Simulation summary

[DFT (r2SCAN)] wurtz-kesterite ZnCu₂SiS₄, (100)-plane biaxial strain: +1.2%: static k value = 8.9
[DFT (PBEsol)] orthorhombic Al₃BP₃Sb (#38) (remark: doubtful): static k value = 11.7